First-principles data

We ran revPBE on hexagonal WSiC₂ [No. 186] and found that its formation enthalpy is 0.28 eV/atom.